First-principles data

Q: What does PBE+D3(BJ) give for a free-standing 2D crystal of diindium tritelluride (parallel-stacked bilayer with Te directly above non-interfacial Te)?
A: The average DOS within approximately ±0.2 eV of the Fermi level is 0.355 states/eV per atom and the interlayer binding energy Eb of the two sheets is 0.506 J m-2.

Experiment gives PbSe (Fm-3m) a band gap of 0.28 eV (cubic, 298 K).
Q: What does DFT (LDA) give for clausthalite (lead(II) selenide)?
A: The theoretical bandgap is 0.32 eV.

Q: What does rSCAN give for Ti₂NbZrGe₄ [Pmmm, no. 47] (1/1 SL) (remark: doubtful: it includes the strain energy of another functional's geometry)?
A: The formation energy is -0.46 eV per atom.

Q: What does DFT (r2SCAN) give for Pd₂Ni₂SiGe₃ [Pm, no. 6] (2/2 SL)?
A: The formation energy is -0.37 eV per atom.